At the PBEsol on rescaled r²SCAN geometries level, a sulfur interstitial defect (S_i) in TiAl [P4/mmm] (p(H2S) = p(H2) = 1 bar, assuming no compound formation) (remark: not checked against measurements; run without spin, though r2SCAN would give the crystal moments) shows a log10 of the solubility in S atoms per host atom (100 °C) of -6.6, a log10 of the solubility in S atoms per host atom (400 °C) of -5.1 and a log10 of the solubility in S atoms per host atom (800 °C) of -4.3.
According to RPBE on rescaled r²SCAN geometries, a sulfur interstitial defect (S_i) in Rh [Fm-3m] (p(H2S) = p(H2) = 1 bar, assuming no compound formation) (remark: not checked against measurements) has a log10 of the solubility in S atoms per host atom (100 °C) of -30.7, a log10 of the solubility in S atoms per host atom (400 °C) of -18.4 and a log10 of the solubility in S atoms per host atom (800 °C) of -12.6.
According to RPBE on rescaled r²SCAN geometries, interstitial S in Ir [Fm-3m] (under 1 bar of S2, if no compound forms) (remark: not checked against measurements; the small cell strains the interstitial, raising its energy) has a log10 of the solubility in S atoms per host atom (100 °C) of -64.5, a log10 of the solubility in S atoms per host atom (400 °C) of -38.2 and a log10 of the solubility in S atoms per host atom (800 °C) of -25.9.